Simulation summary

Formula  Space group  Case  experimental value  Theory  Remark  Result
O4 Si1 Sn1 (010) surface  Cmmm  slab thickness = 9.8 Å  -  GGA-PBEsol  -  theoretical VBM–CBM gap 1.2 eV
Nb1 Si6 Ta2  C222  Hf substitutional on Nb, substituted fraction x = 1/4  -  GGA-PBE  -  ΔE_sub 0.2 eV
NiFe  C2/m  (001) surface, 17.0 Å film  -  GGA-PBEsol  -  E_vac − EF 4.2 eV
N2 S1 Se1 Ta2  P4mm  -  -  GGA-PBE  doubtful: it includes the strain energy of another functional's geometry  enthalpy of mixing ΔH_mix from the P4/nmm end members TaNS and TaNSe 9.424 meV/atom
Al1 N1 Ti2  P63/mmc  -  -  GGA-PBE  -  D(E) averaged from about 0.2 eV below to about 0.2 eV above EF 0.460 states/eV per atom
Al4 As1 P3  R3m  neutral Al-on-P antisite (site 2 of 3), 32-atom supercell  -  GGA-PBE  -  theoretical electronic gap between occupied and empty levels 0.000 eV
α-SrSi2 (001) surface  -  slab thickness = 4.9 Å  -  r2SCAN meta-GGA  -  average distance from each atom to its closest neighbor 2.609 Å; slab thickness d between the centres of the outermost atoms 3.501 Å; shortest interatomic distance 2.322 Å
Nb1 S1 Se1  R3m  -  -  GGA-PBE  doubtful  D(E) averaged from about 0.4 eV below to about 0.4 eV above EF 0.693 states/eV per atom
In2 P1 Sb1  R3m  -  -  GGA-PBE  -  D(E) averaged from about 0.4 eV below to about 0.4 eV above EF 0.054 states/eV per atom
Cd3 Mg1 O6 Zn2  P3m1  -  -  AM05  doubtful: it includes the strain energy of another functional's geometry  E_f -1.4 eV/atom
Hf1 Mo1 N2 (11-20) surface  P-6m2  slab thickness = 4.4 Å  -  GGA-PBEsol  -  E_vac − EF 3.9 eV
Al1 Ga1 In3 N2 Sb3 (010) surface  Cm  slab thickness = 8.0 Å  -  GGA-PBE  -  average distance from each atom to its closest neighbor 2.231 Å; slab thickness d between the centres of the outermost atoms 7.470 Å; shortest interatomic distance 1.799 Å
Mo1 N1  P63/mmc  -  -  DFT-LDA  -  D(E) averaged from about 0.2 eV below to about 0.2 eV above EF 0.372 states/eV per atom
Ni2 Pd1  P-3m1  -  -  revPBE  doubtful: it includes the strain energy of another functional's geometry  E_f 0.1 eV/atom
O2 Si1  Pna21  neutral H interstitial, 24-atom supercell  undoped O2 Si1 (phase not stated): band gap 9.0 eV (300 K)  vdW-DF-cx  -  theoretical max. energy gap near EF 3.256 eV; theoretical electronic gap between occupied and empty levels 3.256 eV
Ba2 N1  R-3m  -  -  GGA-PBEsol  doubtful  E_f -0.5 eV/atom
As2 Fe1 Ni1 Rb1 (100) surface  I-4m2  slab thickness = 5.7 Å  -  SevenNet-0 (machine-learned potential)  -  E_surf 0.8 J m⁻²
TiWTa4Al18  Cmmm  -  -  r2SCAN meta-GGA  -  E_f -0.4 eV/atom
BiSb3Se4Te2  Pm  -  -  PET-MAD-S 1.6+D3(BJ) (machine-learned potential)  without LO-TO splitting  maximum zone-center phonon frequency (no LO-TO splitting) 202 1/cm
Br1 Cs2 I1 (110) surface  P4/mmm  slab thickness = 15.5 Å  -  GGA-PBE  -  ionization potential (IP) 5.0 eV
rock-salt LaSe  Fm-3m  (001) surface, 18.3 Å film  -  GGA-PBEsol  -  D(E) averaged from about 0.2 eV below to about 0.2 eV above EF 0.637 states/eV per atom
O4 Sc1 Ta1  Pc  neutral O vacancy (site 2 of 4), 24-atom supercell  -  GGA-PBEsol  -  average outward displacement of the defect's nearest neighbors 0.005 Å; largest displacement magnitude among host-lattice atoms 0.099 Å
Br8 Cd1 Li5 Na1  Immm  -  -  PBE+D3(BJ)  doubtful: it includes the strain energy of another functional's geometry  enthalpy of mixing ΔH_mix from the Fm-3m end members Na6CdBr8 and Li6CdBr8 7.484 meV/atom
Hf2Ti2NbN5  R3m  -  -  r2SCAN meta-GGA  -  D(E) averaged from about 0.4 eV below to about 0.4 eV above EF 0.365 states/eV per atom